First-principles data

crystal, symmetry, theory, result
NbHfO4(1 0 0) surface, Cmmm, r2SCAN+rVV10, surface energy 1.09 J/m2
CdBi3Ba4O12, R-3c, r²SCAN, theoretical band gap 0.00 eV
NaK2SbSeS3, Cm, r2SCAN+rVV10, density 3.07 g/cm³; energy above competing phases 1 meV/atom; cohesive energy 3.24 eV/atom
Co4Ni4Pd, I4/mmm, "phonons alone in PBEsol, with the spins held in order, at 300 K", phonon-limited mean free path of electrons at 300 K 66.1 nm; phonon-limited resistivity at 300 K 2.31 μΩ cm
BeZn2O3(3 1 0) surface, Cmc21, r²SCAN, surface energy 1.22 J/m2
NF3 (trifluoramine), P213, BSE on r2SCAN, linear dichroism of the F K edge 0.00 Mb; depth of the F K edge's first peak under the conduction band by the Bethe-Salpeter equation 8.8 eV
PbLi2Se3, Cmc21, r2SCAN+rVV10, shear modulus 10 GPa; Young's modulus 27 GPa
CF8S, Cmc21, HSE06+D3, magnetic moment 0.00 μB/atom